## additional C atom in a-W64B20N16, mean over cells
DFT (r2SCAN) results
remark: not checked against measurements; a cell of the glass isn't fully settled; the settled glass's own saddles weren't calculated, which makes the barrier unsure; an unconverged hop may be higher; a site's energy may be too low, if the glass itself settled; a most stable site has a host atom moved to another place, and a lower one may have been missed; a learned potential made the glass
ZPE correction to ED: -0.03 eV